Simulation summary

* Sr$_{2}$Co$_{2}$O$_{5}$ (Cc): r2SCAN E$_{f}$ -2.1 eV/atom
* CaO2 (I4/mmm): r2SCAN elongation of the Wulff shape 1, particle flatness (Wulff model) 3.25, largest {hkl} Wulff area fraction 57 %, weighted surface energy γ̄ (Wulff shape) 0.40 J m⁻², formation energy at a particle size of 5 nm -2.031 eV/atom, Wulff crystal sphericity 0.72
* NpNi$_{4}$As$_{2}$ (P4$_{2}$/mnm): r2SCAN E$_{f}$ -0.6 eV/atom
* AgCuZnGeTe$_{4}$ (I$\bar{4}$), (110) surface plane: r2SCAN (remark: on (110), next to Ge and Te) final-state energy for H$_{2}$ dissociation onto adjacent sites (r2SCAN) 0.55 eV
* TiNi$_{4}$Ga$_{3}$ (Im$\bar{3}$m): r2SCAN total magnetic moment per atom 0.0 μB/atom
* HfCd$_{7}$In$_{16}$Ge$_{8}$As$_{32}$ (I$\bar{4}$2m): r²SCAN+rVV10 E$_{f}$ -0.2 eV/atom
* Zr$_{2}$TiO$_{6}$ (P4$_{2}$/mnm), substitutional Pr impurity at the Zr site: the study of a defect (r²SCAN, against HSE06's band edges, with one trapped carrier's self-interaction removed) defect formation energy for a midgap Fermi level, minimized over the allowed atomic chemical potentials 1.37 eV
* Y(TeO$_{3}$)F (P2$_{1}$/m): TASK theoretical difference between the minimum direct gap and the fundamental gap with the TASK functional 0.09 eV